Q: What does r²SCAN give for Sc4MgZrSi4 in P4/m?
A: The ΔEf is -0.7 eV/atom.

Q: What does r²SCAN give for W9O25Cl4 in P-1?
A: The ΔEf is -2.1 eV/atom.

Q: What does r²SCAN+D4 give for Pt2TeI6 in P-1?
A: The ΔEf is -0.2 eV/atom.

Q: What does r²SCAN give for LaMnPN in P4/nmm?
A: The ΔEf is -1.2 eV/atom.

Task: estimate the GGA-PBE result for K4Li2Sm3H10 in I4/mmm.
Answer: ΔEf -0.4 eV/atom

Q: What does r²SCAN+D4 give for NOI in Pmc21?
A: The ΔEf is 0.3 eV/atom.

Q: What does r²SCAN+rVV10 give for jacutingaite (HgPt2Se3)?
A: The ΔEf is -0.4 eV/atom.

Task: estimate the HSEsol result for K2CuRhCl6 in Fm-3m (without spin polarization).
Answer: ΔEf -1.3 eV/atom